{"compound": "1T-platinum disulfide", "system": "biaxially strained by +3% in the (10-10) plane", "method": "GFN1-xTB (tight binding)", "E(ε) − E(0) [meV/atom]": -179.7, "⟨σ∥⟩ (tension positive) [GPa]": 5.423}
{"compound": "cubic NaTaF6 (sodium hexafluorotantalate)", "space_group": "Fm-3m", "system": "biaxially strained by +3% in the (111) plane", "method": "r²SCAN", "E(ε) − E(0) [meV/atom]": 1.740, "⟨σ∥⟩ (tension positive) [GPa]": 0.685}
{"compound": "Mo3Ru3Ga2", "space_group": "R3m", "system": "+2% biaxial strain in the (0001) plane", "method": "PET-MAD-S 1.6 (machine-learned potential)", "E(ε) − E(0) [meV/atom]": 13.82, "⟨σ∥⟩ (tension positive) [GPa]": 7.624}
{"compound": "cubic cerium iridium boride CeIr3B", "space_group": "Pm-3m", "system": "biaxially strained by -0.8% in the (001) plane", "method": "MACE-MPA-0 (machine-learned potential)", "E(ε) − E(0) [meV/atom]": 2.227, "⟨σ∥⟩ (tension positive) [GPa]": -2.929}
{"compound": "PuRh2Si2", "space_group": "I4/mmm", "system": "+3% biaxial strain in the (100) plane", "method": "MACE-MPA-0 (machine-learned potential)", "remark": "not the ground state", "E(ε) − E(0) [meV/atom]": 17.98, "⟨σ∥⟩ (tension positive) [GPa]": 5.463}
{"compound": "In3GaS4", "space_group": "Cm", "system": "-1% biaxial strain in the (100) plane", "method": "PET-OMat-S+D3(BJ) (machine-learned potential)", "E(ε) − E(0) [meV/atom]": 1.506, "⟨σ∥⟩ (tension positive) [GPa]": -0.984}
{"compound": "orthorhombic HfSiO4 (hafnium silicate)", "space_group": "Cmmm", "system": "biaxially strained by +2.4% in the (010) plane", "method": "HSE", "remark": "doubtful: two programs disagree under PBEsol", "E(ε) − E(0) [meV/atom]": 27.57}
{"compound": "cubic W-Au compound W3Au", "space_group": "Pm-3n", "system": "uniaxial strain ∥ [111]: +1.6%, transverse dimensions constant", "method": "r²SCAN", "E(ε) − E(0) [meV/atom]": 4.027, "tension-positive uniaxial stress [GPa]": 5.047}